Calculated properties

According to vdW-DF3-opt1, a (010)-oriented BiCaO₂Cl surface (space group P2₁/m, No. 11) (6.1 Å thick) has a calculated smallest valence-to-conduction band gap at the same k-point of 3.252 eV.

At the HSE level, the (11-20) surface of MgCdZn3Te5 (space group R3m) (8.8 Å film) shows a calculated smallest valence-to-conduction band gap at the same k-point of 2.668 eV.

According to GGA-PBEsol, a (001)-oriented cesium borohydride surface (space group F4̄3m, No. 216) (3.6 Å thick) has a calculated smallest valence-to-conduction band gap at the same k-point of 5.221 eV.

At the HSE level, the (100) surface of CsPbI3 (space group Cmcm) (9.4 Å film) shows a calculated smallest valence-to-conduction band gap at the same k-point of 2.972 eV.

According to HISS, a (100)-oriented strontium trisulfide surface (space group Aea2, No. 41) (6.7 Å thick) has a calculated smallest valence-to-conduction band gap at the same k-point of 2.747 eV.

According to HSE, the (010) surface of RbAu2PSe4 (space group I222) (4.0 Å film) has a calculated smallest valence-to-conduction band gap at the same k-point of 3.020 eV.

At the HSE level, a (100) film of Ba2MgF6 (about 8 Å thick (on the ordered crystal's own axes), with H for the outermost F) shows a calculated smallest valence-to-conduction band gap at the same k-point of 4.428 eV.

According to HSE12, strontium molybdate (space group Cmcm, No. 63) has a calculated smallest valence-to-conduction band gap at the same k-point of 6.131 eV.